Calculated properties

According to r²SCAN, orthorhombic Ba₄Ir₃O₁₀ in Cmce has an interband ε2 (3 eV) of 1.7 and an interband ε2 (5 eV) of 3.7.

At the r²SCAN level, hexagonal Pd₃Au₃Al₂ in P-62m shows an interband ε2 (0.5 eV) of 69, an interband ε2 (0.75 eV) of 46, an interband ε2 (1 eV) of 22, an interband ε2 (1.25 eV) of 14, an interband ε2 (1.5 eV) of 13 and an interband ε2 (2 eV) of 8.4.